Calculated properties

Task: estimate the HISS result for a Si dangling bond (backed by three C) with added SH near the interface of nitrided SiO2 on the polar faces of 4H-SiC (0.7 Å inside 4H-SiC at interface 1 with nitrided SiO₂ (Si face, (0001))) (remark: one site in one model; shallow levels aren't counted; a lower structure may be missing; its depth differs with its charge).
Answer: q (stable for all EF in the 4H-SiC gap) 0.00 e

Task: estimate the rev-vdW-DF2 result for the band of the antisymmetric La-O stretch of O bonded to Hf and three La (mixed with the Hf-O stretch of OH bonded to Hf and two La; skeletal bend at La bonded to eight O; one mode per cell) at the reacting site after the step O-H* + HfCl4 → O-HfCl3* + HCl on hydroxylated (0001) surface of hexagonal La₂O₃ with 10.0 OH groups per square nanometer (computational cell 1.2 nm² in area) (remark: one of several forms of this termination; the product may have lower forms).
Answer: bond length averaged over the stretching bonds 2.490 Å

Q: What does DFT (r2SCAN) give for a Zn atom (bonded to 5 O at 1.89 to 2.46 Å) in a-InZnO (In:Zn = 1:5) (defect-free, melt-quenched sample 4) (remark: such values missed their lab check; a learned potential made the glass)?
A: The nuclear quadrupole coupling constant C_Q of ⁶⁷Zn is -20.0 MHz and the EFG tensor asymmetry is 0.60.

Q: What does LAK with a full core hole on r2SCAN geometries give for an O atom (neighbours Ga at 1.89 Å (which has 5 O), Zn at 2.01 Å (5 O), In at 2.07 Å (6 O), In at 2.15 Å (6 O)) in amorphous In-Ga-Zn oxide (In:Ga:Zn = 2:2:1) (defect-free, quenched sample 5, 1 eV broadening, energy scale calibrated to ZnO's measured peak) (remark: not checked against measurements; a learned potential made the glass)?
A: The peak absorption cross section at the oxygen K edge (1st peak out of 3) is 1.23 Mb, the oxygen K-edge photoabsorption cross section at peak 2 of 3 is 0.62 Mb and the oxygen K-edge X-ray absorption cross section at peak 3 of 3 is 0.67 Mb.

Q: What does r2SCAN with HSE06 band edges give for a Ruᵢ center in Al₇BN₈ (Cm) (atomically ordered alloy, growth limit most favourable to defect formation, ruthenium chemical potential of 0 eV measured from the element) (remark: a lower state may be missing; not checked against measurements)?
A: The E_f(q = +2, EF = E_VBM) is 0.48 eV, the E_f(q = +1, EF = E_VBM) is 2.65 eV, the E_f(q = 0, EF = E_VBM) is 4.79 eV, the E_f(q = -1, EF = E_VBM) is 8.32 eV, the E_f(q = -2, EF = E_VBM) is 12.96 eV and the defect formation enthalpy with the Fermi energy at midgap is 4.79 eV.

Task: estimate the r2SCAN on HSE06 geometries result for the Y_Ge–N_O pair in alpha-quartz GeO₂ (charge 0, spin 1, about C1 symmetry, nucleus: Y with 5 O at 2.04 to 2.84 Å and 1 N at 2.56 Å, part of the defect, 2.56 Å from the atom with the most spin).
Answer: N↑ − N↓ in the atom's Voronoi cell -0.007 electrons

Q: What does transition-state theory on PBEsol give for a single Ru adatom at an A step (with a square microfacet), with Si in every third site of its edge, of Ru(0001) (remark: the same calculation in r2SCAN+rVV10 missed its lab check on barriers; functionals disagree on its spin; the added element's arrangement is assumed)?
A: The edge-diffusion jump rate per path along the base of the step at 25 °C is 9.7e-10 s⁻¹, the edge-diffusion jump rate per path along the base of the step at 100 °C is 2.4e-05 s⁻¹, the edge-diffusion jump rate per path along the base of the step at 250 °C is 2.4 s⁻¹ and the edge-diffusion jump rate per path along the base of the step at 400 °C is 1400 s⁻¹.

Task: estimate the DFT-PBEsol result for Hf (P63/mmc) (in shear on (0001) along [2-1-10], other stresses relaxed) (remark: not checked against measurements).
Answer: γ_eng at τ_peak 17.5 %

Q: What does r2SCAN+rVV10 give for an MFM capacitor at 0 V (ferroelectric: Pca21 Hf₀.₅Zr₀.₅O₂ (111), both electrodes: Pt (111)) (6 cation planes thick, ordered alloy, fcc Pt strained to fit the film, abrupt single-domain model, polarization counted from cubic fluorite, with Al in place of all the outermost cations and 1/2 O removed for each outermost cation at its top interface, polarized away from the top interface, at the interface that the polarization points away from) (remark: not checked against measurements; an electrode reconstructed; the film reconstructed here)?
A: The number of contacts per unit area between film O and electrode Pt atoms is 8.8 per nm², the min. contact length (film O to electrode Pt) is 2.04 Å, the mean interfacial bond length between film O and electrode Pt is 2.18 Å, the number of contacts per unit area between film Al and electrode Pt atoms is 8.8 per nm², the min. contact length (film Al to electrode Pt) is 2.43 Å and the mean interfacial bond length between film Al and electrode Pt is 2.84 Å.

Q: What does HSE06 on r2SCAN geometries give for an O atom (bonded to 4 Zn; 3.97 Å from the defect) at an O vacancy (charge 0; the missing O was bonded to 4 Zn; nearest metals Zn at 1.3 Å, Zn at 1.7 Å, Zn at 1.8 Å, Zn at 2.9 Å and Zn at 3.5 Å) in amorphous Ga-Zn oxide (Ga:Zn = 1:5) (remark: such values missed their lab check; a learned potential made the glass)?
A: The nuclear quadrupole coupling constant C_Q of ¹⁷O is -2.40 MHz.

Task: estimate the r2SCAN with HSE06 band edges result for Pd on Ta's site in ferroelectric LiTaO3 (R3c) (with the pure elements as reservoirs) (remark: not checked against measurements).
Answer: defect formation enthalpy with the Fermi energy at midgap 10.12 eV and thermodynamically stable charge state at EF = E_VBM + Eg/2 -1 e

Q: What does ωB97X-D3(BJ) give for the reactant complex (RC) for the insertion reaction MoOCl₄ + GeH₂ → MoO(GeH₂Cl)Cl₃ in the gas phase (multiplicity: singlet)?
A: The Mo–Cl distance (bond broken in the reaction) is 2.43 Å, the Mayer bond order (MBO) of the Mo–Cl bond cleaved during the reaction is 0.73, the Mo–Ge distance (bond formed in the reaction) is 3.22 Å, the MBO of the Mo–Ge bond that forms in the reaction is 0.25, the Ge–Cl distance (bond formed in the reaction) is 2.44 Å and the MBO of the Ge–Cl bond that forms in the reaction is 0.45.

Q: What does rev-vdW-DF2 give for the reaction RuO₃(OH)* + H* → RuO₃* + H₂O* on the Al/Ru-terminated RuAl(110) surface (remark: the saddle is only one stage's, and another may be higher; DFT didn't follow the whole path)?
A: The Ru-O bond length in the transition state (breaking bond) is 2.02 Å, the O-H separation at the saddle point for the nascent bond is 1.49 Å, the ν‡ (magnitude of the imaginary frequency, fixed slab) is 951 cm-1, the q_Bader(ads) at the TS is -3.03 e and the change in forward activation energy on including zero-point energy is -0.03 eV.

Q: What does optB88-vdW//rev-vdW-DF2 give for the reaction Rh(EtCp)(cod)* → Rh(EtCp)* + cod* on Rh(111) precovered with 5.7 NH per nm² (1.57 nm² cell, cod: 1,5-cyclooctadiene) (remark: the same calculation in rev-vdW-DF2 missed its lab check on clean surfaces' barriers; the barrier may be too high, as the path starts above the reactants' lowest state; DFT didn't follow the whole path)?
A: The activation energy from the adsorbed reactant is 2.53 eV and the saddle-point energy with respect to the gaseous reactant is 1.28 eV.

Q: What does r2SCAN with a full core hole give for an O atom (of a hydroxyl; neighbours Ga at 2.06 Å (which has 5 O), Zn at 2.14 Å (5 O), In at 2.17 Å (6 O); H at 0.964 Å; 0.96 Å from the defect) at interstitial H (charge +1; as a hydroxyl; nearest metals Ga at 2.3 Å, In at 2.5 Å, Ga at 2.5 Å, Zn at 2.6 Å and Ga at 2.7 Å) in a-InGaZnO₄ (cooling rate 270 K/ps) (remark: such values missed their lab check; a learned potential made the glass)?
A: The E_onset(with defect) − E_onset(without defect) for the same atom's O K-edge absorption is 1.87 eV and the shift in the center of gravity of the O K-edge absorption relative to the same atom without the defect is 1.19 eV.

Q: What does r2SCAN-D4//ωB97X-D3(BJ) give for the vapor-phase conversion of Ru(CH₂CHCH₂)₂ into RuH(CH₂CHCH₂)₂(NH₂) via NH₃ oxidative addition (remark: the same calculation in ωB97M-V missed its lab check on activation energies)?
A: The enthalpy of the singlet transition state relative to the separated reactants at 298 K is -8.5 kJ mol⁻¹.

Q: What does rev-vdW-DF2 give for *MoI₄ → *MoI₃ + *I on Mo(110) predosed with aluminum to 14.3 atoms nm⁻² (slab area 1.12 × 10⁻¹⁴ cm² per cell) (remark: this method missed its lab check on clean surfaces' barriers)?
A: The activation energy from the adsorbed reactant is 0.29 eV and the saddle-point energy with respect to the gaseous reactant is -4.23 eV.

Task: estimate the LAK on r2SCAN geometries result for an O atom (bonded to 4 In; 3.99 Å from the defect) at an O vacancy holding one H (charge +1; as H on metal; the missing O was bonded to 3 In and 1 Zn; nearest metals Zn at 1.9 Å, In at 2.1 Å, In at 2.2 Å, In at 2.8 Å and Zn at 3.0 Å) in amorphous InGaZnO_x (In/Ga/Zn molar ratio 5/1/3) (remark: such values missed their lab check; a learned potential made the glass).
Answer: nuclear quadrupole coupling constant C_Q of ¹⁷O -2.36 MHz

Task: estimate the hybrid DFT (HSE06) result for Ge on Si's site next to interstitial Si in diamond cubic Si (Fd-3m) (net spin 1 μB at charge +1 and 0 μB at charge 0, in a metastable form at charge +1) (remark: it has rearranged away from the named sites; one charge is never the lowest (negative U); from an extrapolated curve; such barriers missed their lab check, and real ones can be far lower).
Answer: classical electron capture barrier at charge +1 from the configuration coordinate diagram 0.36 eV and classical hole capture barrier at charge 0 from the configuration coordinate diagram 0.01 eV

Q: What does DFT (r2SCAN) give for an O atom (bonded to 3 In at 2.04 to 2.06 Å) in amorphous In-Zn oxide (In:Zn = 2:1) (defect-free, quenched sample 7) (remark: such values missed their lab check; a learned potential made the glass)?
A: The nuclear quadrupole coupling constant C_Q of ¹⁷O is 4.87 MHz and the EFG tensor asymmetry is 0.53.

Q: What does r2SCAN+rVV10//rev-vdW-DF2 give for Ti(N(CH3)2)2Cl2 adsorbed on Al-terminated γ-TiAl(110) precovered with 5.8 C2H5 per nm² (slab area 1.37 × 10⁻¹⁴ cm² per cell) (remark: the same calculation in rev-vdW-DF2 missed its lab check on clean surfaces; the surface itself rearranges; may include a further rebuilding of the surface; the slab's lower magnetic state isn't used)?
A: The binding energy to the surface (negative if bound) is -0.60 eV.

Q: What does DFT (r2SCAN) give for an H atom (of a hydroxyl; nearest O at 0.979 and 2.02 Å; its O has In at 2.18 Å (which has 6 O), Ga at 2.24 Å (6 O), In at 2.25 Å (6 O)) at interstitial H (charge +1; as a hydroxyl; nearest metals Ga at 2.6 Å, In at 2.7 Å, In at 2.8 Å, In at 2.8 Å and Ga at 3.1 Å) in amorphous In-Ga oxide (In:Ga = 2:1) (remark: such values missed their lab check, which had only other elements; a learned potential made the glass)?
A: The ²H quadrupolar coupling constant (C_Q) is 0.253 MHz and the EFG tensor asymmetry is 0.03.

Q: What does binary-encounter-Bethe (BEB) theory on G0W0 levels//ωB97X-D3(BJ) give for gaseous CH3CHF2 (name: 1,1-difluoroethane) (remark: not checked against measurements)?
A: The σ_ion (total, electron impact, 200 eV) is 6.30 Å², the σ_ion (total, electron impact, 500 eV) is 4.00 Å² and the σ_ion (total, electron impact, 1000 eV) is 2.51 Å².

Task: estimate the DFT (r2SCAN) result for Al on Ga's site with added H near the interface of amorphous SiO2 on β-Ga2O3(-201) (2.5 Å into β-Ga₂O₃ from interface 1) (remark: one site in one model; not checked against measurements).
Answer: passivation reaction energy (negative if exothermic) exchanging atoms with H2 molecules (Fermi level at mid-gap of β-Ga2O3) -0.88 eV

Q: What does ωB97M-V/SMD//B3LYP-D4 give for the third transition state in the aqueous oxidation of the Si-Ge bond of SiH(OH)2-GeH3 (a cluster model of SiGe) by H2O2 with HCl (3 further explicit waters, etchant at 1 mol/L, its parts already together, multistep oxidation; at this point: Ge-O forms, Si-Ge breaks, O-O breaks and H transfer)?
A: The Si–Ge(leaving group) Wiberg bond index is 0.68, the q_IAO(central Si) is 1.36 e and the leaving Ge atom charge (IAO) is 0.12 e.

Q: What does r2SCAN-D4//ωB97X-D3(BJ) give for an intermediate complex in the ligand exchange PtH₃F₃ + SiH₄ → PtH₄F₂ + SiH₃F in the gas phase (triplet, whose only reacting bonds are the old Pt-F and the new Si-F) (remark: not checked against measurements; a species has a lower, rearranged form; strong spin-orbit coupling is left out)?
A: The H_rel (298 K, separated reactants as zero) is -147.9 kJ mol⁻¹.

Q: What does DFT-PBEsol give for the band of the Si-O stretch of OH bonded to Si (mixed with the motion of the slab's own bonds; bend of OH bonded to Si; the higher in wavenumber of 2 such; 6 modes per cell) at the reacting site before the step O-MoOCl3* + NH3 → O-MoOCl2(NH2)* + HCl (earlier: MoOCl4 binds at O-H and loses Cl as HCl) on (101) surface of α-cristobalite SiO₂ with 4.9 Q³ silanols/nm² (computational cell 1.6 nm² in area) (remark: not checked against measurements)?
A: The per-cell infrared absorption intensity for light polarized normal to the surface is 570 km/mol.

Task: estimate the hybrid DFT (HSE06) result for V_Ge near the SiO₂/Si₀.₇₅Ge₀.₂₅(110) interface with Si₀.₇₅Ge₀.₂₅ coherently strained to Si (depth in Si₀.₇₅Ge₀.₂₅ = 4.8 Å relative to interface 1, first-shell neighbours 1×Ge, 3×Si) (remark: one site in one model; one charge is only metastable; a nearby site is lower; a lower state of another sort isn't counted; this method missed its lab check).
Answer: +1/0 CTL relative to the Si₀.₇₅Ge₀.₂₅ VBM -0.34 eV, E_CBM(Si₀.₇₅Ge₀.₂₅) − ε(+1/0) 1.23 eV, Et − Ev (+1/0), a-SiO₂ 3.48 eV and Ec − E(+1/0), amorphous SiO₂ 3.99 eV

Task: estimate the DFT (r2SCAN) result for F interstitial migration in B₂Nb (P6/mmm) (at the highest-energy saddle point for 3D diffusion, F coordinated by 2 B) (remark: the real crystal is probably full of vacancies, unlike this ideal one).
Answer: vibrational quantum of F for the lower of two modes orthogonal to the reaction coordinate (rigid host) 43 meV and higher F vibrational frequency ħω normal to the jump path in a rigid host lattice 82 meV

Q: What does DFT (r2SCAN) give for a Zn atom (bonded to 3 O at 1.86 to 1.99 Å) in amorphous Ga-Zn oxide (Ga:Zn = 1:1) (defect-free, quenched sample 5) (remark: such values missed their lab check; a learned potential made the glass)?
A: The nuclear quadrupole coupling constant C_Q of ⁶⁷Zn is 40.6 MHz and the EFG tensor asymmetry is 0.84.

Q: What does ωB97X-D3(BJ) give for the reactant complex of the gas-phase protolysis NiCp2 + CH3SH → Ni(CH3S)Cp + CpH (triplet state)?
A: The H–C distance (bond formed in the reaction) is 2.83 Å and the MBO of the H–C bond that forms in the reaction is 0.00.

Q: What does LAK with a full core hole on r2SCAN geometries give for an O atom (of a hydroxyl; neighbours In at 2.18 Å (which has 5 O), In at 2.18 Å (6 O), In at 2.39 Å (6 O); H at 0.976 Å; 0.98 Å from the defect) at interstitial H (charge +1; as a hydroxyl; nearest metals In at 2.5 Å, In at 2.6 Å, In at 2.7 Å, Ga at 2.8 Å and Ga at 2.8 Å) in amorphous In-Ga oxide (In:Ga = 1:1) (1 eV broadening, energy scale calibrated to ZnO's measured peak) (remark: such values missed their lab check; a learned potential made the glass; includes a lasting rearrangement of the glass)?
A: The O K-edge onset energy (σ = 0.25 Mb) is 533.70 eV, the O K-edge absorption centroid position in the 528–548 eV window is 539.23 eV, the O K-edge XANES peak energy (peak 1 of 2) is 535.8 eV and the O K-edge absorption peak energy (2nd of 2 peaks) is 539.5 eV.